Compound; Space group; Method; Result
NiAgIn4; P4/mmm; SevenNet-l3i5 (machine-learned potential); volume 22.9 Å³ per atom
Mg2HgCd3S3Te3; P31m, No. 157; r2SCANh; calculated band gap 1.32 eV
BaScZn4; Pmmm; r²SCAN; elastic Debye temperature 241.3 K
Ag3TaSSe3; R3m, No. 160; rev-vdW-DF2; volume 29.5 Å³ per atom